Compound, Symmetry, Case, Method, Mean distance to the closest neighbouring atom [Å], Smallest first-neighbour distance of germanium [Å], Longest Ge bond length in the first coordination shell [Å]
GeSi5, P3m1, "+2% biaxial strain in the (0001) plane, other dimensions held", PBE, 2.409, 2.434, 2.460
Li2Al2SiGe3O12, P1, "+1.6% uniaxial strain along [100], other dimensions held", PBE, 1.768, 1.717, 1.795